Calculated properties

Formula, Space group, Theory, Result
Cd₂Zn₄Se₃S₃, P1, PBEsol, energy of formation -0.69 eV per atom
WPt₄Ag₃, I4/mmm, EAM (force field), bulk modulus 169 GPa
Co₄Sn, R-3m, LDA, density of states within about 0.2 eV of the Fermi level 1.252 states/eV per atom; spin polarisation near the Fermi level -68.21 %; largest spin moment on one atom 1.776 μB
Au₂TaSe, R-3m, PBEsol, energy of formation 0.27 eV per atom